DFT results

According to HSE06, CsCu4S3 (#123) (r2SCAN-relaxed structure) has a mean Fermi velocity v_F of 3.48 ×10⁵ m/s.